Task: estimate the PET-OMat-S (machine-learned potential) result for Pt replacing Cu (Pt<sub>Cu</sub>) (site 3 of 3) in PdCu<sub>6</sub> intermetallic in No. 166 (1 of 24 replaced).
Answer: ΔE<sub>sub</sub> -0.52 eV

Q: What does optB86b-vdW give for Cd substituting for Al in Sr3AlO4F in I4/mcm (1 in 4) (remark: doubtful: it includes the strain energy of another functional's geometry)?
A: The ΔE<sub>sub</sub> is 7.82 eV.

Task: estimate the BLYP result for Pt replacing Pd (Pt<sub>Pd</sub>) in calcium palladium ruthenium germanide CaPdRuGe<sub>2</sub> in No. 119 (1 of 5 replaced) (remark: doubtful: it includes the strain energy of another functional's geometry).
Answer: ΔE<sub>sub</sub> -0.27 eV

Q: What does DFT-PBEsol give for Hf replacing Mo (Hf<sub>Mo</sub>) in molybdenum telluride Mo<sub>3</sub>Te<sub>4</sub> in No. 148 (1 of 12 replaced)?
A: The ΔE<sub>sub</sub> is -0.46 eV.

Task: estimate the DFT-r2SCAN result for Pb replacing Al (Pb<sub>Al</sub>) in aluminum antimonide AlSb in No. 216 (1 of 27 replaced).
Answer: ΔE<sub>sub</sub> 1.38 eV

Q: What does r²SCAN+rVV10+SOC give for Sn replacing Pt (Sn<sub>Pt</sub>) in platinum silicide PtSi<sub>2</sub> in No. 58 (1 of 8 replaced)?
A: The ΔE<sub>sub</sub> is 2.64 eV.

Task: estimate the PET-OMat-S (machine-learned potential) result for As replacing P (As<sub>P</sub>) in SrHfP<sub>2</sub>O<sub>8</sub> in No. 12 (1 of 6 replaced).
Answer: ΔE<sub>sub</sub> 4.08 eV

Q: What does MACE-MPA-0 (machine-learned potential) give for Fe replacing Ni (Fe<sub>Ni</sub>) in zirconium nickel silicide ZrNi<sub>2</sub>Si<sub>2</sub> in No. 139 (1 of 10 replaced)?
A: The ΔE<sub>sub</sub> is 0.42 eV.

Q: What does DFT-PBEsol give for Bi replacing Cd (Bi<sub>Cd</sub>) in cadmium mercury oxide Cd<sub>2</sub>HgO<sub>3</sub> in No. 166 (1 of 8 replaced)?
A: The ΔE<sub>sub</sub> is 0.20 eV.

Q: What does DFT-HSE06 give for Ga replacing Zn (Ga<sub>Zn</sub>) in iron zinc carbide Fe<sub>3</sub>ZnC in No. 221 (1 of 8 replaced) (remark: doubtful: the cells may differ in a second way, such as a distortion that only some of them made, so their differences needn't come from the stated change)?
A: The ΔE<sub>sub</sub> is -1.29 eV.

Task: estimate the DFT-HSE06 result for Sn replacing Mg (Sn<sub>Mg</sub>) (4-fold site) in beta′-Mg<sub>9</sub>Si<sub>5</sub> (1 of 18 replaced).
Answer: ΔE<sub>sub</sub> 1.46 eV

Q: What does DFT-r2SCAN give for Ni replacing Pt (Ni<sub>Pt</sub>) in zirconium platinum silicide ZrPtSi in No. 186 (1 of 12 replaced)?
A: The ΔE<sub>sub</sub> is 0.83 eV.